orthorhombic K2PdPt [Pmma, No. 51] by optB86b-vdW -> atomic volume 30.8 Å³/atom